Calculated properties

[DFT (PBEsol)] NiSi (C2/m): density of states within about 0.2 eV of the Fermi energy = 0.402 states/eV per atom, Fermi-surface average of vF = 7.723 10⁵ m/s
[OFR2] Zr3Au (Pm-3n), on the lattice of Ti3Au: density of states within about 0.2 eV of the Fermi energy = 0.842 states/eV per atom
[DFT (PBEsol)] LaAg₂Zn (R-3m): density of states within about 0.2 eV of the Fermi energy = 0.684 states/eV per atom, Fermi-surface average of vF = 4.776 10⁵ m/s, GH = 25.28 GPa, isotropic Young's modulus in the Voigt–Reuss–Hill (VRH) scheme = 67.74 GPa, C11 = 121.1 GPa, C12 = 63.73 GPa
[WC] AgSn₃ (P4/mmm): density of states within about 0.2 eV of the Fermi energy = 0.450 states/eV per atom, Fermi-surface average of vF = 10.20 10⁵ m/s
[OFR2] Ni2Cu2Al (I4/mmm), -2% biaxial strain in the (001) plane: density of states within about 0.2 eV of the Fermi energy = 0.411 states/eV per atom
[DFT (PBEsol)] ScPd₅Si (P4/mmm): density of states within about 0.2 eV of the Fermi energy = 0.180 states/eV per atom, GH = 74.36 GPa, isotropic Young's modulus in the Voigt–Reuss–Hill (VRH) scheme = 195.8 GPa, C11 = 254.4 GPa, C12 = 156.1 GPa, C13 = 125.7 GPa
[DFT (PBEsol)] In3GaPSb3 (R3m), at 1 GPa: density of states within about 0.2 eV of the Fermi energy = 0.044 states/eV per atom
[BEEF-vdW] PtGe₂ (Fm-3m), with the lattice vectors of PtSn₂: density of states within about 0.2 eV of the Fermi energy = 0.598 states/eV per atom
[r2SCAN+rVV10] YNiAl₅ (P4/mmm): density of states within about 0.2 eV of the Fermi energy = 0.301 states/eV per atom
[r2SCAN+D3(BJ)] V₄WRu (Cmmm), ε_biax = -3% in the (001) plane, all other strains zero: density of states within about 0.2 eV of the Fermi energy = 0.443 states/eV per atom, strain energy Es = 47.14 meV atom⁻¹, average in-plane stress (tensile positive) = -20.11 GPa
[DFT (PBEsol)] Au4SnIn (Cmmm): density of states within about 0.2 eV of the Fermi energy = 0.334 states/eV per atom, GH = 20.03 GPa, isotropic Young's modulus in the Voigt–Reuss–Hill (VRH) scheme = 56.74 GPa, Drude ħω_p (rms average over x, y and z) = 7.362 eV, directionally averaged resistivity–mean free path product = 10.31 10⁻¹⁶ Ω m², Poisson's ratio from the Hill-averaged bulk and shear moduli = 0.416
[r2SCAN meta-GGA] TiZr₅C₃ (R3): density of states within about 0.2 eV of the Fermi energy = 0.599 states/eV per atom
[r2SCAN meta-GGA] MgYCuGa (F-43m): density of states within about 0.2 eV of the Fermi energy = 0.317 states/eV per atom, Fermi-surface average of vF = 7.971 10⁵ m/s, Drude ħω_p (rms average over x, y and z) = 5.438 eV, directionally averaged resistivity–mean free path product = 14.06 10⁻¹⁶ Ω m²
[DFT (PBEsol)] MgAgAl (Cmcm), with the lattice vectors of MgCuAl: density of states within about 0.2 eV of the Fermi energy = 0.281 states/eV per atom, Drude ħω_p (rms average over x, y and z) = 6.600 eV, directionally averaged resistivity–mean free path product = 11.47 10⁻¹⁶ Ω m²
[r2SCAN meta-GGA] hcp Ti, (10-10) plane strained biaxially by +2.4%: density of states within about 0.2 eV of the Fermi energy = 1.029 states/eV per atom, Fermi-surface average of vF = 2.890 10⁵ m/s, strain energy Es = 12.61 meV atom⁻¹, average in-plane stress (tensile positive) = 4.565 GPa
[WC] ScZrSnN (P6₃mc), with the lattice vectors of ScTiSnN: density of states within about 0.2 eV of the Fermi energy = 0.370 states/eV per atom